First-principles data

crystal	symmetry	functional	largest atomic moment [μB]	magnetisation [T]	size of the spin polarisation at Fermi level [%]	lead of parallel spins over the best other order [meV per magnetic atom]
Pt3Cr3Te4	Cmmm	r²SCAN	3.84	0.26	1	-234